crystal, space group, functional, static dielectric constant
ZnMgRbBO3Br2, "R3, No. 146", r²SCAN, 4.4
PdNa2H6, "Fm-3m, No. 225", PBEsol, 7.4